Simulation summary

Compound & Case & Theory & Remark & Result \\
\hline
amorphous SiO$_2$ with an OH coverage of 4.1 nm⁻² & etch step (*O)2Si(OH)2 + HCl(g) → (*O)2SiCl(OH) + H2O(g) (HCl replacing OH), Si site with initial Si–O bond lengths of 1.60, 1.63, 1.64 and 1.64 Å, cell area 1.45 nm² & HSE06-D3(BJ)//r²SCAN+rVV10 & r2SCAN+rVV10 missed its lab check on barriers; one patch of a glass that a learned potential made; one site of one small amorphous model; the surface is metastable, as it has a lower form & reaction barrier with respect to the adsorbed reactant 0.90 eV; transition-state energy relative to the separated reactants 0.54 eV; E$_{TS}$ − E$_{products}$(ads) 0.25 eV \\
Si(100)-(2×1):F with one F on each dimer atom & etch step H(g) → H (on its neighbour Si), with the surface's Si-Si parted (the first reaction of H• near the Si-Si back bond of (*Si)2(*SiF)SiF), in-plane supercell area: 1.18 nm2 & r²SCAN+rVV10 & this method missed its lab check on barriers; another bond may react more easily; no saddle was found; semilocal DFT tends to lower or remove radicals' barriers & reaction barrier with respect to the path's starting point 0.00 eV \\